DFT results

rev-vdW-DF2//r2SCAN+rVV10 gives the reaction HfCp(NMe2)3 → Hf(C5H5)(NMe2)2* + NMe2* (HfCp(NMe2)3 = (cyclopentadienyl)tris(dimethylamido)hafnium) at a full inhibitor layer of butanal (bound by butanal → C4H7O* + ½ H2; 3.8 per nm²), less one molecule per cell, on clean ruthenium (0001) surface (cell footprint 1.57 nm²) (remark: not checked against measurements; the inhibitors move aside, over an unknown barrier) a reaction energy (from the separated reactants to the adsorbed products) of -0.74 eV.

RPBE//rev-vdW-DF2 gives the bond scission of adsorbed CH3CH2CH2 that gives CH3CHCH2* and H* on molybdenum (110) (remark: not checked against measurements) a reaction energy (each species adsorbed separately) of -0.36 eV.